Relaxed structures from a DFT study of interstitial B at the coincidence interface of Al3Sc(111) with O-terminated α-quartz SiO2(0001)

They can include metastable forms and reference structures, such as a clean host or a free molecule. Learned potentials proposed many of the starting structures, and made any amorphous part.

A periodic cell (Al60BO48Sc20Si20), relaxed in r2SCAN with the first 24 atoms held:
149
Lattice="8.6688 5.0049 0 -8.6688 5.0049 0 -0.9895 0.6145 26.0755" pbc="T T T"
Si -1.861 3.516 21.544
Si -6.321 6.066 21.567
Si 2.376 6.011 21.687
Si -1.43 8.113 21.749
O 2.099 2.583 21.96
O -2.145 4.993 22.058
O 1.904 7.372 22.425
O -1.345 9.436 22.685
O -1.459 2.54 22.798
O 2.559 5.065 23.048
O -6.461 5.19 22.994
O -0.917 7.055 22.97
Al 2.22 3.282 23.623
Al -2.137 5.674 23.707
Al 2.312 8.431 23.849
Sc 6.624 5.895 24.072
Al -0.446 3.307 24.202
Sc 0.767 5.935 24.161
Al -0.732 8.459 24.285
Al -3.807 3.241 24.42
Al 3.835 5.717 24.376
Sc -4.898 5.806 24.434
Al -7.719 5.936 24.428
Al -3.647 8.241 24.405
Sc -1.099 3.592 0.395
Al 3.3 6.026 0.425
Sc 1.793 8.484 0.442
Al 0.321 1.062 0.504
Al 1.813 3.591 0.497
Al 0.339 6.04 0.493
Al -1.135 8.569 0.477
Al -3.989 3.535 0.631
Sc 4.649 3.497 0.642
Al -5.433 6.005 0.584
Al 6.154 6.022 0.572
Al -2.559 6.067 0.621
Al -1.112 1.872 2.859
Sc 1.772 1.869 2.868
Al -2.554 4.346 2.896
Al -5.474 4.351 2.895
Al 0.315 4.367 2.854
Al 3.191 4.372 2.889
Al 6.106 4.366 2.924
Al -4.008 6.85 2.934
Sc 4.646 6.845 2.906
Sc -1.112 6.884 2.876
Al 1.766 6.862 2.865
Al 0.329 9.379 2.868
Al -2.579 2.693 5.243
Al 0.305 2.691 5.231
Al -6.919 5.192 5.237
Al -1.14 5.201 5.237
Sc 1.744 5.197 5.239
Sc 7.536 5.197 5.24
Al 0.318 7.7 5.235
Al 3.188 2.688 5.252
Sc -4.031 5.183 5.261
Al 4.639 5.185 5.264
Al -2.576 7.689 5.26
Al 3.193 7.692 5.262
Al 0.264 0.996 7.609
Al -4.046 3.526 7.627
Sc -1.173 3.525 7.571
Al 1.702 3.532 7.599
Sc 4.61 3.522 7.634
Al -5.495 6.012 7.595
Al -2.629 6.003 7.625
Al 0.29 5.997 7.618
Al 3.162 6.004 7.612
Al 6.069 6.023 7.591
Al -1.14 8.519 7.587
Sc 1.746 8.498 7.635
Al -1.18 1.851 9.95
Sc 1.715 1.87 9.905
Al 6.167 4.397 9.92
Sc -1.161 6.841 9.937
Al -5.539 4.308 10.011
Al 0.233 4.324 10.026
Al 3.135 4.339 10.032
Al -4.06 6.799 9.996
Sc 4.56 6.846 9.956
Al 0.272 9.366 10.026
Al -2.549 4.284 10.105
Al 1.666 6.736 10.192
B 3.065 5.723 11.757
Al -6.94 5.411 12.147
Al -2.599 7.755 12.13
Al 5.102 5.194 12.279
Al 2.344 3.594 12.469
Sc -4.162 4.91 12.481
Al 2.643 7.713 12.538
Al -0.115 6.777 12.581
Sc -0.702 2.013 12.774
O 0.687 3.506 13.262
O -3.407 6.633 13.34
O -8.369 5.337 13.417
O 5.964 6.338 13.531
O -4.623 3.152 13.637
O 1.115 7.862 13.665
O -0.563 5.696 13.891
O 3.202 3.187 13.97
Si 0.191 4.448 14.506
Si 4.821 7.007 14.507
Si -4.347 7.231 14.534
Si 0.486 9.142 14.515
O 3.802 5.869 15.047
O -0.916 8.628 15.111
O -0.801 3.341 15.216
O -4.957 5.849 15.165
O 1.345 4.897 15.523
O -3.409 7.924 15.643
O -7.305 4.782 15.709
O -3.227 2.714 15.803
Si 2.685 5.509 16.168
Si -5.993 5.494 16.35
Si -2.017 8.394 16.277
Si -1.862 3.246 16.452
O 2.302 6.909 16.9
O -2.095 4.721 17.03
O 6.38 4.804 17.004
O 3.227 4.412 17.228
O -6.277 6.855 17.185
O -5.358 4.38 17.32
O -1.493 7.285 17.332
O -1.362 2.198 17.578
Si 2.858 7.982 17.973
Si 2.802 3.124 18.118
Si -1.655 5.864 18.084
Si 7.04 5.71 18.166
O -0.235 10.016 18.566
O -0.23 5.444 18.7
O 4.174 7.364 18.652
O 1.509 3.497 18.998
O -4.621 7.782 19.093
O 1.712 8.264 19.07
O -2.787 5.931 19.229
O 6.049 5.756 19.453
Si 0.594 9.232 19.708
Si 0.45 4.43 19.765
Si 4.866 6.745 19.961
Si -3.779 6.841 20.119
O -0.663 3.489 20.443
O -0.385 8.248 20.536
O -7.397 5.388 20.588
O 3.736 5.974 20.832
O -3.193 2.907 20.86
O 1.16 5.38 20.864
O -4.824 5.902 20.938
O -2.879 7.755 21.128

A periodic cell (Al60BO48Sc20Si20), relaxed in r2SCAN with the first 24 atoms held:
149
Lattice="8.6688 5.0049 0 -8.6688 5.0049 0 -0.9895 0.6145 26.0755" pbc="T T T"
Si -1.861 3.516 21.544
Si -6.321 6.066 21.567
Si 2.376 6.011 21.687
Si -1.43 8.113 21.749
O 2.099 2.583 21.96
O -2.145 4.993 22.058
O 1.904 7.372 22.425
O -1.345 9.436 22.685
O -1.459 2.54 22.798
O 2.559 5.065 23.048
O -6.461 5.19 22.994
O -0.917 7.055 22.97
Al 2.22 3.282 23.623
Al -2.137 5.674 23.707
Al 2.312 8.431 23.849
Sc 6.624 5.895 24.072
Al -0.446 3.307 24.202
Sc 0.767 5.935 24.161
Al -0.732 8.459 24.285
Al -3.807 3.241 24.42
Al 3.835 5.717 24.376
Sc -4.898 5.806 24.434
Al -7.719 5.936 24.428
Al -3.647 8.241 24.405
Sc -1.051 3.635 0.391
Al 3.345 6.067 0.422
Sc 1.845 8.525 0.437
Al 0.369 1.105 0.507
Al 1.87 3.63 0.488
Al 0.395 6.079 0.5
Al -1.085 8.607 0.473
Al -3.934 3.588 0.644
Al -5.391 6.06 0.572
Al -2.508 6.109 0.615
Al 6.208 6.059 0.572
Sc 4.71 3.545 0.658
Al -1.024 1.952 2.86
Sc 1.859 1.952 2.87
Al -5.378 4.432 2.893
Al -2.464 4.418 2.902
Al 0.4 4.439 2.858
Al 3.278 4.449 2.892
Al 6.196 4.444 2.934
Al -3.92 6.925 2.942
Al 1.856 6.935 2.856
Sc 4.739 6.918 2.909
Sc -1.028 6.958 2.878
Al 0.413 9.458 2.856
Al -6.796 5.317 5.21
Al -1.017 5.295 5.249
Sc 1.877 5.305 5.239
Sc 7.658 5.31 5.245
Al 0.427 7.806 5.21
Al 3.337 7.79 5.247
Al -2.443 2.802 5.261
Al 0.424 2.813 5.251
Al 3.319 2.804 5.262
Sc -3.902 5.288 5.271
Al 4.773 5.287 5.273
Al -2.46 7.793 5.275
Sc 1.896 8.681 7.509
Al 0.414 1.159 7.604
Al -3.869 3.651 7.636
Al -2.464 6.143 7.65
Al 6.222 6.14 7.635
Al -5.33 6.163 7.588
Al 0.437 6.163 7.569
Al 3.342 6.156 7.619
Al -1.01 8.641 7.571
Sc -0.993 3.681 7.666
Al 1.874 3.706 7.653
Sc 4.735 3.663 7.678
Al 1.944 7.12 9.759
Al 0.423 9.51 9.843
Sc 1.921 1.992 9.909
Al -5.343 4.459 9.897
Al 6.397 4.494 9.925
Al -0.962 1.959 9.993
Al -3.868 6.903 9.96
Sc -0.908 6.933 10.003
Sc 4.842 6.978 10
Al -2.413 4.427 10.219
Al 0.437 4.452 10.188
Al 3.132 4.647 10.511
B 1.322 6.041 11.422
Al -7.109 5.337 12.063
Al 5.195 4.923 12.227
Al -2.542 7.557 12.191
Al 2.225 7.76 12.438
Al 2.16 3.019 12.524
Sc -4.349 4.756 12.51
Al -0.177 6.594 12.832
Sc -0.982 1.95 12.872
O 0.555 3.339 13.33
O -3.5 6.465 13.326
O -8.551 5.314 13.38
O -4.895 2.877 13.452
O 5.758 6.179 13.521
O 0.917 7.84 13.811
O 3.107 3.038 14.011
O -0.719 5.532 14.11
Si 4.567 6.851 14.434
Si -4.418 7.075 14.529
Si 0.302 9.173 14.54
Si 0.061 4.245 14.596
O 3.558 5.718 14.984
O -5.048 5.68 15.118
O -0.999 3.114 15.177
O -1.105 8.715 15.165
O -3.465 2.633 15.693
O 1.198 4.641 15.659
O -7.47 4.832 15.711
O -3.504 7.755 15.661
Si 2.544 5.346 16.199
Si -6.084 5.395 16.33
Si -2.132 8.251 16.32
Si -2.083 3.072 16.404
O -2.211 4.532 17.049
O 2.202 6.744 16.956
O -5.462 4.222 17.23
O 3.207 4.299 17.23
O 6.199 4.546 17.208
O -6.264 6.743 17.205
O -1.509 7.079 17.238
O -1.578 1.997 17.489
Si 2.798 7.857 17.968
Si 2.808 3.017 18.134
Si -1.689 5.696 18.054
Si 6.944 5.559 18.212
O -0.244 5.296 18.638
O 4.146 7.284 18.639
O -0.269 9.968 18.563
O 1.527 3.396 19.031
O -4.595 7.698 19.081
O 1.694 8.216 19.084
O -2.775 5.843 19.238
O 6.041 5.711 19.548
Si 0.594 9.216 19.708
Si 0.473 4.369 19.76
Si 4.863 6.737 19.976
Si -3.754 6.777 20.125
O -0.639 3.46 20.474
O -0.375 8.241 20.549
O -7.38 5.383 20.562
O -3.189 2.937 20.819
O 1.19 5.378 20.809
O 3.754 5.984 20.874
O -4.815 5.878 20.963
O -2.861 7.722 21.109

A periodic cell (Al60BO48Sc20Si20), relaxed in r2SCAN with the first 24 atoms held:
149
Lattice="8.6688 5.0049 0 -8.6688 5.0049 0 -0.9895 0.6145 26.0755" pbc="T T T"
Si -1.861 3.516 21.544
Si -6.321 6.066 21.567
Si 2.376 6.011 21.687
Si -1.43 8.113 21.749
O 2.099 2.583 21.96
O -2.145 4.993 22.058
O 1.904 7.372 22.425
O -1.345 9.436 22.685
O -1.459 2.54 22.798
O 2.559 5.065 23.048
O -6.461 5.19 22.994
O -0.917 7.055 22.97
Al 2.22 3.282 23.623
Al -2.137 5.674 23.707
Al 2.312 8.431 23.849
Sc 6.624 5.895 24.072
Al -0.446 3.307 24.202
Sc 0.767 5.935 24.161
Al -0.732 8.459 24.285
Al -3.807 3.241 24.42
Al 3.835 5.717 24.376
Sc -4.898 5.806 24.434
Al -7.719 5.936 24.428
Al -3.647 8.241 24.405
Sc -1.058 3.585 0.401
Al 3.338 6.016 0.429
Sc 1.838 8.474 0.439
Al 0.362 1.054 0.51
Al 1.859 3.578 0.492
Al 0.382 6.03 0.496
Al -1.093 8.558 0.477
Al -3.943 3.536 0.64
Sc 4.695 3.49 0.649
Al -5.396 6 0.584
Al 6.198 6.012 0.567
Al -2.512 6.059 0.615
Al -1.034 1.861 2.86
Sc 1.847 1.854 2.878
Al -5.389 4.335 2.9
Al -2.472 4.328 2.906
Al 0.394 4.353 2.863
Al 3.27 4.357 2.899
Al 6.184 4.353 2.921
Al -3.931 6.829 2.938
Al 1.851 6.844 2.867
Sc 4.734 6.828 2.904
Sc -1.035 6.867 2.878
Al 0.411 9.361 2.861
Al 0.41 2.682 5.242
Al -6.804 5.172 5.23
Sc 7.648 5.177 5.224
Al 0.428 7.677 5.224
Al -2.456 2.67 5.258
Al 3.3 2.672 5.252
Sc -3.913 5.153 5.283
Al -1.02 5.174 5.26
Sc 1.864 5.183 5.256
Al 4.755 5.175 5.276
Al -2.477 7.666 5.257
Al 3.325 7.655 5.255
Al -1.028 8.468 7.528
Al 0.418 0.976 7.559
Al -3.877 3.453 7.644
Al 1.865 3.517 7.608
Sc 4.721 3.484 7.644
Al -5.338 5.978 7.599
Al -2.474 5.978 7.635
Al 0.424 5.989 7.61
Al 6.214 5.965 7.606
Sc 1.921 8.465 7.585
Sc -1.011 3.488 7.662
Al 3.321 5.98 7.66
Al 0.398 9.202 9.698
Sc 1.917 1.842 9.849
Al 6.307 4.333 9.864
Sc -1.017 6.791 9.938
Al -0.999 1.731 9.989
Al -5.331 4.365 9.989
Al -3.847 6.8 9.996
Sc 4.783 6.82 9.989
Al 0.499 4.365 10.054
Al -2.347 4.21 10.242
Al 3.307 4.341 10.245
Al 1.862 6.815 10.305
Al -8.185 5.479 11.823
B -6.097 5.479 11.839
Al 5.228 4.965 12.228
Al -2.435 7.625 12.193
Al 2.346 8.43 12.443
Al 2.275 2.699 12.48
Sc -3.958 4.894 12.522
Al 0.076 6.854 12.564
Sc -1.286 2.386 12.805
O 0.712 3.204 13.313
O -0.364 0.479 13.414
O -4.883 3.18 13.545
O 5.594 6.307 13.457
O -3.205 6.546 13.484
O 0.96 8.207 13.647
O -0.096 5.663 13.815
O 3.29 3.072 13.875
Si 4.49 7.019 14.433
Si 0.289 4.281 14.464
Si 0.199 9.397 14.497
Si -4.283 7.149 14.555
O -1.057 3.425 14.987
O 3.47 5.891 14.985
O -4.962 5.792 15.154
O -0.994 8.637 15.244
O -7.515 5.174 15.539
O -3.421 2.704 15.687
O 1.277 4.536 15.708
O -3.486 7.891 15.731
Si 2.55 5.389 16.232
Si -2.033 3.245 16.306
Si -6.105 5.524 16.264
Si -2.101 8.359 16.378
O -2.201 4.687 16.986
O 2.116 6.738 17.019
O -5.629 4.234 17.088
O 6.264 4.752 17.107
O -6.229 6.823 17.216
O 3.283 4.382 17.261
O -1.446 2.174 17.37
O -1.551 7.229 17.39
Si 2.716 7.922 17.944
Si 2.839 3.093 18.146
Si -1.704 5.778 18.084
Si 6.989 5.756 18.132
O 4.093 7.445 18.633
O -0.269 10.104 18.554
O -0.268 5.342 18.661
O 1.54 3.473 19.017
O -4.586 7.747 19.115
O 1.635 8.297 19.066
O -2.809 5.835 19.254
O 6.031 5.888 19.428
Si 0.543 9.293 19.697
Si 0.457 4.398 19.763
Si 4.819 6.831 19.937
Si -3.765 6.789 20.14
O -0.652 3.46 20.453
O -0.428 8.295 20.511
O -7.415 5.418 20.585
O 1.162 5.385 20.84
O 3.724 6.013 20.811
O -3.222 2.969 20.853
O -4.828 5.871 20.952
O -2.871 7.714 21.137

A periodic cell (Al60BO48Sc20Si20), relaxed in r2SCAN with the first 24 atoms held:
149
Lattice="8.6688 5.0049 0 -8.6688 5.0049 0 -0.9895 0.6145 26.0755" pbc="T T T"
Si -1.861 3.516 21.544
Si -6.321 6.066 21.567
Si 2.376 6.011 21.687
Si -1.43 8.113 21.749
O 2.099 2.583 21.96
O -2.145 4.993 22.058
O 1.904 7.372 22.425
O -1.345 9.436 22.685
O -1.459 2.54 22.798
O 2.559 5.065 23.048
O -6.461 5.19 22.994
O -0.917 7.055 22.97
Al 2.22 3.282 23.623
Al -2.137 5.674 23.707
Al 2.312 8.431 23.849
Sc 6.624 5.895 24.072
Al -0.446 3.307 24.202
Sc 0.767 5.935 24.161
Al -0.732 8.459 24.285
Al -3.807 3.241 24.42
Al 3.835 5.717 24.376
Sc -4.898 5.806 24.434
Al -7.719 5.936 24.428
Al -3.647 8.241 24.405
Sc -1.076 3.603 0.388
Al 3.323 6.035 0.42
Sc 1.817 8.491 0.436
Al 0.345 1.072 0.502
Al 1.84 3.598 0.491
Al 0.364 6.048 0.492
Al -1.11 8.578 0.472
Al -3.963 3.55 0.63
Sc 4.676 3.509 0.642
Al -5.412 6.019 0.576
Al 6.182 6.029 0.566
Al -2.532 6.076 0.61
Al -1.065 1.887 2.849
Al 0.36 4.379 2.849
Sc 1.816 1.881 2.866
Al -5.431 4.362 2.89
Al -2.506 4.359 2.885
Al 3.236 4.388 2.886
Al 6.149 4.384 2.917
Al -3.963 6.864 2.924
Sc -1.07 6.901 2.864
Al 1.811 6.877 2.861
Sc 4.694 6.862 2.894
Al 0.373 9.392 2.86
Al -2.512 2.712 5.228
Al 0.375 2.712 5.22
Al 3.252 2.707 5.236
Al -6.857 5.208 5.232
Sc -3.962 5.196 5.242
Al -1.07 5.215 5.222
Sc 1.812 5.216 5.24
Sc 7.599 5.223 5.229
Al -2.516 7.708 5.242
Al 0.381 7.719 5.215
Al 3.254 7.707 5.249
Al 4.702 5.212 5.253
Al 0.344 1.013 7.601
Sc -1.054 3.532 7.569
Sc 4.678 3.522 7.608
Al -3.963 3.559 7.604
Al 1.81 3.559 7.597
Al -5.41 6.022 7.571
Al -2.542 6.015 7.58
Al 0.363 6.034 7.59
Al 3.239 6.027 7.619
Al 6.141 6.038 7.586
Al -1.077 8.523 7.551
Sc 1.81 8.524 7.621
Al 6.212 4.357 9.828
Sc 1.837 1.92 9.863
Sc -1.085 6.839 9.89
Sc 4.646 6.914 9.902
Al -2.421 4.28 10.011
Al -5.441 4.386 9.981
Al 0.397 4.384 10.016
Al -3.952 6.761 9.97
Al 0.33 9.382 9.984
Al -1.053 1.837 10.103
Al 3.299 4.387 10.196
Al 1.756 6.789 10.218
B -2.481 2.656 11.549
Al -7.047 5.432 12.093
Al 5.502 5.48 12.135
Al -2.536 7.768 12.103
Al 2.211 3.028 12.438
Sc -3.839 4.607 12.436
Al 2.51 7.985 12.481
Al -0.086 6.808 12.575
Sc -0.917 2.09 13.186
O -3.362 6.54 13.254
O 0.705 3.459 13.373
O -8.444 5.345 13.407
O -4.741 2.96 13.625
O 1.078 7.89 13.706
O 3.258 3.098 13.854
O -0.501 5.711 13.89
O 5.878 6.09 13.865
Si -4.305 7.134 14.45
Si 0.148 4.434 14.545
Si 0.441 9.175 14.523
Si 4.648 6.872 14.596
O -1.009 3.34 15.107
O -4.936 5.79 15.137
O 3.544 5.793 15.06
O -0.933 8.652 15.157
O -3.41 7.87 15.572
O -7.331 4.836 15.691
O 1.169 4.779 15.733
O -3.416 2.672 15.864
Si -5.985 5.48 16.326
Si 2.533 5.46 16.271
Si -2.055 8.345 16.275
Si -2.006 3.194 16.428
O -2.149 4.66 17.041
O 2.2 6.876 16.987
O 6.298 4.714 17.063
O -6.244 6.839 17.169
O -5.391 4.344 17.295
O 3.194 4.404 17.297
O -1.524 7.213 17.303
O -1.407 2.125 17.48
Si 2.83 7.971 17.997
Si 2.801 3.082 18.146
Si -1.668 5.807 18.081
Si 7.007 5.666 18.153
O -0.249 10.007 18.551
O -0.232 5.386 18.672
O 4.16 7.356 18.654
O 1.502 3.426 19.029
O -4.609 7.743 19.099
O 1.725 8.293 19.12
O -2.776 5.891 19.248
O 6.053 5.771 19.462
Si 0.581 9.254 19.717
Si 0.456 4.401 19.764
Si 4.862 6.751 19.966
Si -3.768 6.809 20.131
O -0.664 3.478 20.447
O -0.394 8.258 20.531
O -7.423 5.419 20.592
O 1.173 5.377 20.84
O 3.742 5.975 20.842
O -3.198 2.919 20.856
O -4.826 5.88 20.943
O -2.876 7.738 21.131

A periodic cell (Al60BO48Sc20Si20), relaxed in r2SCAN with the first 24 atoms held:
149
Lattice="8.6688 5.0049 0 -8.6688 5.0049 0 -0.9895 0.6145 26.0755" pbc="T T T"
Si -1.861 3.516 21.544
Si -6.321 6.066 21.567
Si 2.376 6.011 21.687
Si -1.43 8.113 21.749
O 2.099 2.583 21.96
O -2.145 4.993 22.058
O 1.904 7.372 22.425
O -1.345 9.436 22.685
O -1.459 2.54 22.798
O 2.559 5.065 23.048
O -6.461 5.19 22.994
O -0.917 7.055 22.97
Al 2.22 3.282 23.623
Al -2.137 5.674 23.707
Al 2.312 8.431 23.849
Sc 6.624 5.895 24.072
Al -0.446 3.307 24.202
Sc 0.767 5.935 24.161
Al -0.732 8.459 24.285
Al -3.807 3.241 24.42
Al 3.835 5.717 24.376
Sc -4.898 5.806 24.434
Al -7.719 5.936 24.428
Al -3.647 8.241 24.405
Sc -1.104 3.575 0.404
Al 3.292 6.01 0.428
Sc 1.787 8.469 0.447
Al 0.316 1.044 0.51
Al 1.806 3.573 0.501
Al 0.333 6.023 0.495
Al -1.142 8.553 0.48
Al -3.995 3.519 0.629
Sc 4.642 3.482 0.644
Al -5.437 5.988 0.591
Al 6.149 6.005 0.576
Al -2.564 6.053 0.623
Al -1.123 1.842 2.872
Sc 1.759 1.837 2.882
Al -5.485 4.316 2.902
Al -2.565 4.312 2.9
Al 0.304 4.333 2.866
Al 3.18 4.343 2.898
Al 6.093 4.338 2.931
Al -4.02 6.822 2.936
Al 1.756 6.832 2.875
Sc 4.635 6.816 2.903
Sc -1.121 6.852 2.885
Al 0.315 9.349 2.877
Al -2.597 2.648 5.247
Al -1.153 5.143 5.246
Al 0.31 7.653 5.242
Al 0.296 2.645 5.26
Al 3.166 2.639 5.259
Al -6.944 5.137 5.254
Sc -4.053 5.133 5.258
Al 4.621 5.149 5.269
Sc 1.735 5.151 5.256
Sc 7.518 5.154 5.26
Al -2.602 7.639 5.26
Al 3.187 7.635 5.285
Sc 4.568 3.434 7.631
Al -4.077 3.461 7.64
Sc -1.181 3.454 7.615
Al 1.698 3.487 7.642
Al -5.561 5.937 7.584
Al -2.643 5.921 7.587
Al 0.262 5.947 7.609
Al 6.03 5.98 7.591
Al -1.168 8.448 7.565
Al 0.217 0.932 7.66
Al 3.161 5.953 7.66
Sc 1.695 8.429 7.684
Al 6.127 4.28 9.761
Sc 1.695 1.842 9.936
Al -4.115 6.602 9.868
Sc -1.206 6.79 9.89
Al -5.555 4.252 9.999
Al 0.257 4.311 10.048
Sc 4.61 6.811 9.987
Al -1.189 1.778 10.079
Al -2.537 4.226 10.07
Al 3.274 4.287 10.218
Al 0.279 9.323 10.211
Al 1.689 6.66 10.289
B -1.307 8.63 11.607
Al -3.091 7.635 11.951
Al 5.967 5.228 12.113
Al -6.888 5.455 12.226
Sc -4.088 4.827 12.411
Al 2.328 3.1 12.456
Al 2.529 7.948 12.466
Al -0.09 7.106 12.582
Sc -0.601 2.102 12.918
O 0.769 3.655 13.223
O -4.586 2.952 13.428
O -3.393 6.557 13.364
O -8.188 5.532 13.636
O 6.121 6.264 13.631
O -0.537 5.866 13.761
O 1.148 7.998 13.774
O 3.23 3.102 13.981
Si 0.193 4.616 14.408
Si 4.846 6.921 14.433
Si -4.316 7.156 14.575
Si 0.531 9.257 14.649
O 3.799 5.818 14.978
O -0.855 3.481 15.056
O -4.913 5.797 15.247
O -0.902 8.753 15.169
O 1.297 5.017 15.501
O -3.376 7.913 15.633
O -3.261 2.763 15.69
O -7.269 4.77 15.903
Si 2.679 5.556 16.131
Si -1.882 3.284 16.336
Si -2.011 8.418 16.298
Si -5.939 5.508 16.458
O 2.37 6.987 16.834
O -2.097 4.728 16.994
O 6.316 4.789 17.064
O 3.189 4.462 17.209
O -6.231 6.901 17.216
O -1.462 7.284 17.311
O -1.357 2.192 17.418
O -5.282 4.432 17.454
Si 2.87 8.004 17.988
Si 2.817 3.183 18.135
Si 7.043 5.752 18.137
Si -1.662 5.866 18.062
O -0.231 10.063 18.549
O -0.248 5.439 18.696
O 4.152 7.333 18.671
O 1.514 3.521 19.009
O 1.672 8.256 19.036
O -4.6 7.859 19.105
O -2.81 5.957 19.189
O 6.099 5.841 19.455
Si 0.578 9.248 19.69
Si 0.44 4.44 19.769
Si 4.869 6.757 19.981
Si -3.783 6.865 20.107
O -0.67 3.486 20.434
O -0.405 8.268 20.518
O -7.391 5.38 20.583
O 3.75 5.963 20.847
O -3.214 2.932 20.877
O 1.153 5.395 20.861
O -4.833 5.919 20.909
O -2.878 7.749 21.132

A periodic cell (Al60BO48Sc20Si20), relaxed in r2SCAN with the first 24 atoms held:
149
Lattice="8.6688 5.0049 0 -8.6688 5.0049 0 -0.9895 0.6145 26.0755" pbc="T T T"
Si -1.861 3.516 21.544
Si -6.321 6.066 21.567
Si 2.376 6.011 21.687
Si -1.43 8.113 21.749
O 2.099 2.583 21.96
O -2.145 4.993 22.058
O 1.904 7.372 22.425
O -1.345 9.436 22.685
O -1.459 2.54 22.798
O 2.559 5.065 23.048
O -6.461 5.19 22.994
O -0.917 7.055 22.97
Al 2.22 3.282 23.623
Al -2.137 5.674 23.707
Al 2.312 8.431 23.849
Sc 6.624 5.895 24.072
Al -0.446 3.307 24.202
Sc 0.767 5.935 24.161
Al -0.732 8.459 24.285
Al -3.807 3.241 24.42
Al 3.835 5.717 24.376
Sc -4.898 5.806 24.434
Al -7.719 5.936 24.428
Al -3.647 8.241 24.405
Sc -1.097 3.572 0.391
Al 3.301 6.003 0.42
Sc 1.795 8.463 0.432
Al 0.321 1.041 0.497
Al 1.815 3.567 0.489
Al 0.341 6.017 0.487
Al -1.134 8.549 0.472
Al -3.989 3.514 0.622
Sc 4.649 3.472 0.63
Al -5.43 5.981 0.58
Al -2.554 6.046 0.612
Al 6.154 6.001 0.564
Al -1.108 1.829 2.845
Al 0.323 4.327 2.835
Al 1.768 6.821 2.847
Sc 1.776 1.828 2.857
Al -5.47 4.31 2.876
Al -2.551 4.305 2.88
Al 3.2 4.329 2.876
Al 6.11 4.326 2.908
Al -4.001 6.814 2.916
Sc -1.109 6.842 2.861
Sc 4.65 6.805 2.897
Al 0.332 9.337 2.853
Al -2.583 2.628 5.232
Al 0.311 2.636 5.203
Al 3.201 2.634 5.235
Al -6.913 5.139 5.218
Sc -4.028 5.125 5.225
Al -1.133 5.142 5.208
Sc 1.759 5.139 5.214
Sc 7.537 5.142 5.216
Al -2.576 7.637 5.235
Al 0.32 7.646 5.21
Al 3.196 7.636 5.245
Al 4.65 5.133 5.256
Sc -1.152 3.451 7.526
Al 0.259 0.938 7.575
Al -4.034 3.437 7.598
Sc 4.624 3.447 7.631
Al 1.729 3.463 7.569
Al -5.463 5.934 7.571
Al -2.624 5.925 7.564
Al 0.318 5.921 7.556
Al 6.072 5.949 7.612
Al 3.191 5.951 7.601
Al -1.152 8.463 7.551
Sc 1.738 8.451 7.607
Sc -1.13 6.738 9.815
Al -1.173 1.805 9.936
Sc 1.744 1.762 9.854
Al -2.588 4.219 9.933
Al 0.234 4.197 9.931
Al -5.494 4.24 9.963
Al 6.022 4.236 10.034
Al 3.067 4.268 10.021
Al -4.013 6.721 9.987
Sc 4.584 6.734 10.038
Al 1.73 6.786 9.997
Al 0.254 9.306 9.97
B 2.702 5.722 11.722
Al -6.911 5.293 12.142
Al 0.32 5.849 12.089
Al -2.164 7.411 12.189
Al 2.22 3.121 12.339
Sc -4.025 4.757 12.38
Sc 7.327 5.252 12.361
Al 4.522 4.763 12.452
Al 2.654 7.647 12.698
O 3.808 3.355 13.426
O -8.264 5.031 13.379
O -3.179 6.402 13.368
O -4.381 3.016 13.506
O 5.671 5.8 13.54
O -0.293 5.253 13.6
O 1.225 3.108 13.743
O 1.579 7.837 14.106
Si -4.152 7.229 14.383
Si 4.829 6.834 14.498
Si 0.383 4.173 14.572
Si 0.666 9.026 14.653
O -5.128 6.106 15.024
O 3.642 5.895 15.063
O -0.775 8.511 15.183
O -0.711 3.284 15.369
O -3.325 7.952 15.54
O -3.128 2.527 15.743
O 1.244 4.954 15.714
O -7.387 4.987 15.808
Si 2.591 5.602 16.263
Si -6.013 5.654 16.321
Si -1.949 8.358 16.276
Si -1.847 3.183 16.474
O -2.202 4.65 17.044
O 6.414 4.772 16.979
O 2.276 7.02 16.975
O -5.304 4.482 17.193
O -6.214 6.97 17.222
O 3.246 4.542 17.316
O -1.561 7.221 17.347
O -1.411 2.188 17.672
Si 2.907 8.129 17.957
Si -1.71 5.79 18.079
Si 2.844 3.224 18.17
Si 7.003 5.681 18.178
O 4.221 7.502 18.64
O -0.279 10.001 18.604
O -0.274 5.397 18.692
O 1.546 3.534 19.061
O -4.576 7.841 19.124
O 1.797 8.429 19.088
O -2.819 5.891 19.246
O 5.963 5.71 19.428
Si 0.59 9.267 19.737
Si 0.44 4.438 19.784
Si 4.847 6.773 19.929
Si -3.778 6.841 20.122
O -0.655 3.478 20.462
O -7.46 5.439 20.634
O -0.356 8.236 20.553
O 3.692 6.006 20.775
O -3.186 2.881 20.877
O 1.124 5.405 20.89
O -4.839 5.899 20.92
O -2.873 7.737 21.142
